We ran rev-vdW-DF2 on Si diffusion toward the bulk at the Cu(100) surface (1.7 Si atoms/nm², from the most stable surface site to the most stable site 2.15–4.3 Å below the surface) (remark: not checked against measurements; a whole plane shifted sideways, so it may depend on the slab's size; the saddle leads to a state with a displaced host atom) and found that its overall barrier (without zero-point energy) is 2.52 eV, its zero-point correction to the barrier is 0 eV and its rate prefactor (300 °C) is 3.2e+12 s⁻¹.
We ran ωB97M-V//r2SCAN+rVV10 on the reaction O-Ga(NMe2)2* + H2O → O-Ga(NMe2)(OH)* + HNMe2 (co-reactant's ligand exchange; following O-H* + Ga(NMe2)3 → O-Ga(NMe2)2* + HNMe2; the grafted Ga is bonded to one O and one OH of the surface) on OH-terminated β-Ga₂O₃(010) with 5.8 terminal OH/nm² plus 5.8 bridging OH/nm² (1.37 nm² supercell) (remark: r2SCAN+rVV10 missed its lab check on barriers; a higher saddle may lie on the way; other bonds change too; the path ends above the lowest product, and the step's own rise may be far lower; the saddle covers only a later part of the step) and found that its overall barrier (largest rise from any state to a later one, desorption included) is 0.83 eV.
We ran r2SCAN+rVV10 on rescaled rev-vdW-DF2 geometries on inward diffusion of N at the Si-terminated NiSi2(111) surface (the most weakly bound atom of an adsorbed layer of 5.9 N atoms/nm² (3 per cell), with the others left on the surface, from its most stable site on the surface to that up to 2.58 Å deep) (remark: not checked against measurements; the layer reconstructs the surface, and other reconstructions may be lower; a whole plane shifted sideways, so it may depend on the slab's size; the saddle leads to a state with a displaced host atom) and found that its overall barrier (without zero-point energy) is 1.55 eV.
When O out-diffusion at the Si/Ti-terminated C54-TiSi₂(131) surface (axes a < b < c, the most weakly bound atom of an adsorbed layer of 9.5 O atoms/nm² (7 per cell), with the others left on the surface, from its most stable site up to 2.15 Å deep to that on the surface) is calculated with rev-vdW-DF2 (remark: not checked against measurements), the overall barrier (without zero-point energy) is 0.75 eV, the zero-point correction to the barrier is -0.03 eV and the rate prefactor (300 °C) is 8.2e+12 s⁻¹.
We ran r2SCAN+rVV10 on the etch step *Mg + *OH + HCl(g) → *Mg-Cl + H2O(g) (HCl turning OH into H2O; once the site has reacted with 1 HCl) on bare MgO(100) slab (cell area 1.41 nm²) (remark: not checked against measurements; a higher saddle may lie on the way; includes a rearrangement after desorption) and found that its overall barrier (largest rise from any state to a later one, desorption included) is 1.35 eV.
When the ligand transfer F* + AlCl(CH3)2 → Cl* + AlF(CH3)2, which hands Cl to a top Hf atom (originally bonded to 6 F) on HfF₄(100) (1.52 nm² supercell) is calculated with r2SCAN+rVV10 (remark: this method missed its lab check on barriers; a higher saddle may lie on the way; a lower path may exist; a more strongly bound state lies off this path), the overall barrier (largest rise from any state to a later one, desorption included) is 1.87 eV.
We ran rev-vdW-DF2 on inward diffusion of N at the W(100) surface (1.2 N atoms/nm², from its most stable site up to 2.15 Å deep to that 2.15 to 4.3 Å deep) (remark: this method missed its lab check) and found that its overall barrier (without zero-point energy) is 1.40 eV, its zero-point correction to the barrier is -0.02 eV and its rate prefactor (300 °C) is 6.6e+12 s⁻¹.
We ran rev-vdW-DF2//r2SCAN+rVV10 on the ligand transfer F* + SiCl4 → Cl* + SiFCl3, which hands Cl to a top Zr atom (originally bonded to 6 F; already with 2 Cl in place of as many F) on β-ZrF₄(100) slab (1.54 nm² supercell) (remark: r2SCAN+rVV10 missed its lab check on barriers; includes a rearrangement after desorption) and found that its overall barrier (largest rise from any state to a later one, desorption included) is 1.54 eV.